First-principles data

Ti₂SrBaO₆ (Fm-3m) by GW (G0W0 from PBE) → computed band gap 3.27 eV; vs observed: Ba0.5Sr0.5TiO3 (alloy, Pm-3m): optical gap 3.05 eV (film, spin-coated at 5500 rpm on Si(100), annealed 850 C, reflectance Tauc plot)
InGa3Sb4 (P3m1) by MACE-MPA-0 (machine-learned potential) → shear modulus (Hill average) 23.64 GPa, Young's modulus (Hill average) 60.64 GPa, elastic constant C11 78.69 GPa, elastic constant C12 34.15 GPa, elastic constant C13 24.74 GPa, elastic constant C33 93.61 GPa
Fe2RuPb (Fm-3m), on the lattice of Fe2RuGa by LDA → density of states within about 0.2 eV of the Fermi level 1.269 states/eV per atom, mean Fermi velocity 2.133 10⁵ m/s, spin polarisation near the Fermi level -16.75 %, largest spin moment on one atom 1.412 μB
tetragonal CaTiO3 (I4/mcm), +2% biaxial strain in the (001) plane by RPBE → energy relative to the unstrained cell 7.808 meV/atom, mean in-plane stress, positive in tension 5.178 GPa
MoWO₆ (P4mm), +1% biaxial strain in the (001) plane by r²SCAN → volume 14.2 Å³/atom
SnGe₂ (P3m1) by PBEsol → volume 26.7 Å³/atom
Sn3Si7C2 (P3m1) by PBEsol → formation energy 0.79 eV/atom
InAl2BN4 (Pm) by LAK → computed smallest direct gap 2.963 eV
AsI₃ (R-3) by PBEsol+D3(BJ) → hole mass (harmonic mean over directions) 1.165 m_e
Cu2GaAlO4 (P-3m1) by PBE0 → computed smallest direct gap 4.632 eV
InBN₂ (P3m1) by r²SCAN (remark: doubtful: it includes the strain energy of another functional's geometry) → formation energy 0.07 eV/atom
YFe4Al8 (I4/mmm) by RPBE (remark: doubtful: it includes the strain energy of another functional's geometry) → formation energy -0.41 eV/atom
SrPbNi4O6 (Cmmm) by PBE → density 6.272 g/cm³, mean distance to the nearest neighbour 2.003 Å, lattice constant a 3.769 Å, lattice constant b 11.53 Å, lattice constant c 7.625 Å, mean distance from the Ni site to its 4 nearest neighbours 1.887 Å
InGaAsBi (P3m1), on the lattice of InGaAsSb by PBE → computed band gap 0.00 eV
C15 Mo₂Zr (Fd-3m), +1.6% biaxial strain in the (001) plane by PBEsol → density of states within about 0.2 eV of the Fermi level 0.559 states/eV per atom, energy relative to the unstrained cell 6.880 meV/atom, mean in-plane stress, positive in tension 3.713 GPa
InAlO3 (P63/mmc), at 1.5 GPa by GW (G0W0 from PBEsol) → computed smallest direct gap 4.526 eV